{"formula": "a shorted capacitor of polar (Pca21) ZrO2 (111) between Ru(0001) electrodes", "case": "6 cation planes thick, hcp Ru strained to fit the film, abrupt single-domain model, polarization counted from cubic fluorite, with 1/2 O added and 1/2 H added for each outermost cation at its top interface, polarized toward the top interface, at the interface that the polarization points away from", "xc": "r2SCAN+rVV10", "remark": "not checked against measurements", "areal density of contacts between oxygen in the film and ruthenium in the electrode [per nm²]": 10.9, "min. contact length (film O to electrode Ru) [Å]": 1.97, "average O(film)–Ru(electrode) contact distance [Å]": 2.17, "areal density of contacts between zirconium in the film and ruthenium in the electrode [per nm²]": 30.6, "min. contact length (film Zr to electrode Ru) [Å]": 2.98, "average Zr(film)–Ru(electrode) contact distance [Å]": 3.42}